Simulation summary

* monoclinic Ba3Al2Sb4 in C2/m: r²SCAN+rVV10 Ba 5d projected DOS at the Fermi level (states/eV per Ba atom) 0.022, Al 3p projected DOS at the Fermi level (states/eV per Al atom) 0.021, Sb 5s projected DOS at the Fermi level (states/eV per Sb atom) 0.003, Sb 5p projected DOS at the Fermi level (states/eV per Sb atom) 0.047